{"formula": "n = 2 Ruddlesden–Popper Sr3Ti2O7", "case": "uniaxial [110] strain of -1.6%", "xc": "LAK", "electron band mass [m_e]": 0.68}
{"formula": "hexagonal AlB5N6", "sg": "#189", "xc": "LDA", "electron band mass [m_e]": 0.95}
{"formula": "trigonal SnSiO4", "sg": "#164", "xc": "GGA-PBE", "electron band mass [m_e]": 0.42}
{"formula": "monoclinic ScSbSeTe2", "sg": "#11", "case": "-4.5% biaxial strain parallel to (001), zero out-of-plane strain", "xc": "PBE+D3(BJ)", "remark": "doubtful", "electron band mass [m_e]": 1.01}
{"formula": "orthorhombic KLaSn2O6", "sg": "#38", "case": "under biaxial strain of -2% in the (010) plane", "xc": "GGA-PBE", "electron band mass [m_e]": 0.21}
{"formula": "4H-SiC", "case": "under biaxial strain of +0.5% in the (0001) plane", "xc": "GGA-PBE", "electron band mass [m_e]": 0.36, "observed": "unstrained SiC (4H, P63mc): electron mass 0.36 m_e (300 K)"}
{"formula": "CaZn3O4", "sg": "Amm2", "case": "-2% biaxial strain in the (010) plane", "xc": "mBJ", "electron band mass [m_e]": 0.41}
{"formula": "tetragonal Ba3SnTi2O9", "sg": "#123", "case": "P = 4 GPa", "xc": "GGA-PBE", "electron band mass [m_e]": 0.66}
{"formula": "rutile ZnF2", "sg": "P42/mnm", "case": "+3% uniaxial strain along [001], other dimensions held", "xc": "PBE+D3", "electron band mass [m_e]": 0.42}
{"formula": "tetragonal BaSrHf2O6", "sg": "#123", "case": "under biaxial strain of -1% in the (001) plane", "xc": "GGA-PBE", "electron band mass [m_e]": 0.48}
{"formula": "rutile TiO2", "case": "uniaxial [001] strain of -0.8%", "xc": "GGA-PBE", "remark": "doubtful", "electron band mass [m_e]": 0.85, "observed": "unstrained TiO2 (anatase, I41/amd): electron mass 1 m_e (single crystal)"}
{"formula": "rhombohedral Y2ScInN4", "sg": "#160", "case": "under biaxial strain of -3% in the (0001) plane", "xc": "GGA-PBE", "electron band mass [m_e]": 0.36}